First-principles data

With ωB97X-D3(BJ), we obtain for gaseous Nb(OMe)2⁻ (triplet, anion of: dimethoxoniobium) a distance from the niobium centre to a ligand oxygen atom of 1.914 Å and a θ(O–Nb–O) of 180 °.
With ωB97X-D3(BJ), we obtain for gaseous NbOBr3⁺ (doublet, cation of: tribromooxoniobium) a Nb-O internuclear distance of 1.650 Å, a length of the shortest bond between central Nb and ligand Br of 2.365 Å, a largest Nb–Br separation between centre and ligand of 2.483 Å, a Br-Nb-Br bond angle (min.) of 73 °, a maximum bond angle θ(Br-Nb-Br) of 122 ° and a smallest angle subtended at niobium by its bromine and oxygen neighbours of 111 °.
Calculations on the third intermediate in the aqueous cleavage of the Nb-O bond of NbO(OH)2-ONbO(OH)2 (a cluster model of Nb2O5) by HF2⁻ (3 further explicit waters, etchant at 1 mol/L, a path on which the metal first binds the new group; at this point: with the bond whole and a new group other than water on the metal) with B3LYP-D4/C-PCM yield a Nb–O distance to the leaving group of 2.101 Å.
With ωB97X-D3(BJ), we obtain for gaseous NbO(NH2)3 (name: triamidooxoniobium) (remark: a structure keeps a stray imaginary mode) a Nb-O internuclear distance of 1.691 Å, a distance from the niobium centre to a ligand nitrogen atom of 1.989 Å, a N-Nb-N bond angle (min.) of 110 °, a maximum bond angle θ(N-Nb-N) of 111 °, a smallest angle subtended at niobium by its nitrogen and oxygen neighbours of 108 ° and a ∠(N–Nb–O)_max of 109 °.
Calculations on gaseous NbOCl3⁺ (doublet, cation of: trichlorooxoniobium) with ωB97X-D3(BJ) yield a Nb-O internuclear distance of 1.858 Å, a length of the shortest bond between central Nb and ligand Cl of 2.187 Å, a largest Nb–Cl separation between centre and ligand of 2.193 Å, a Cl-Nb-Cl bond angle (min.) of 109 °, a maximum bond angle θ(Cl-Nb-Cl) of 112 ° and a smallest angle subtended at niobium by its chlorine and oxygen neighbours of 105 °.
Calculations on the product complex of the gas-phase ligand exchange Nb(CH3O)5 + AlH3 → NbH(CH3O)4 + AlH2(CH3O) (singlet) with ωB97X-D3(BJ) yield a niobium–oxygen distance for the bond that the reaction cleaves of 2.16 Å, a Mayer bond index of the Nb-O bond that the reaction cleaves of 0.40, an aluminum–hydrogen distance for the bond that the reaction cleaves of 2.87 Å, a Mayer bond index of the Al-H bond that the reaction cleaves of 0.00, a niobium–hydrogen distance for the bond that the reaction forms of 1.79 Å and a MBO(Nb–H) for the bond formed during the reaction of 0.96.
Calculations on NbBr₅ + CH₃OH → Nb(CH₃O)Br₄ + HBr (gas-phase protonolysis) with ωB97X-D3(BJ) yield a length of the newly formed Nb–O bond in the first product of 1.82 Å, a MBO(Nb–O) for the new bond in the first product of 1.15, a Hirshfeld charge of Nb in the first product of 0.68 e, a r(H–Br) for the bond formed in the second product of 1.42 Å and a MBO(H–Br) for the new bond in the second product of 0.99.
Calculations on gaseous NbOF3⁺ (doublet, cation of: trifluorooxoniobium) with ωB97X-D3(BJ) yield a Nb-O internuclear distance of 1.870 Å, a distance from the niobium centre to a ligand fluorine atom of 1.791 Å, a F-Nb-F bond angle (min.) of 107 °, a maximum bond angle θ(F-Nb-F) of 113 °, a smallest angle subtended at niobium by its fluorine and oxygen neighbours of 108 ° and a ∠(F–Nb–O)_max of 109 °.
Calculations on gaseous NbOCl2 (name: dichlorooxoniobium) with ωB97X-D3(BJ) yield a Nb-O internuclear distance of 1.674 Å, a distance from the niobium centre to a ligand chlorine atom of 2.298 Å, a θ(Cl–Nb–Cl) of 129 ° and a ∠Cl–Nb–O of 116 °.
Calculations on gaseous Nb(O)Me3⁺ (doublet, cation of: trimethyloxoniobium) with ωB97X-D3(BJ) yield a Nb-O internuclear distance of 1.659 Å, a length of the shortest bond between central Nb and ligand C of 2.095 Å, a largest Nb–C separation between centre and ligand of 2.473 Å, a C-Nb-C bond angle (min.) of 109 °, a maximum bond angle θ(C-Nb-C) of 116 ° and a smallest angle subtended at niobium by its carbon and oxygen neighbours of 103 °.
With ωB97X-D3(BJ), we obtain for the gas-phase formation of Nb(CH₃O)₄(CH₃) and Al(CH₃O)(CH₃)₂ from Nb(CH₃O)₅ and Al(CH₃)₃ via ligand exchange a length of the reacting Nb–O bond in the first reactant of 1.90 Å, a Nb–O Mayer bond order in the first reactant (reacting bond) of 0.96, a Nb Hirshfeld charge (first reactant) of 1.00 e, an Al–C interatomic distance for the bond undergoing reaction in the second reactant of 1.96 Å, a Mayer bond index for the Al-C bond that reacts in the second reactant of 1.05 and a q_Hirshfeld(Al) in reactant 2 of 0.59 e.